Simulation summary

We ran r2SCAN+rVV10 on Cr(CO)6 adsorbed on bare TiN(100) (coverage 0.86 per nm², intact) and found that its shortest bond from adsorbate O to surface Ti is 2.13 Å, its shortest bond from adsorbate C to surface Ti is 2.11 Å, its largest change in Cr-C bond length on adsorption is 0.221 Å and its largest change in C-O bond length on adsorption is 0.091 Å.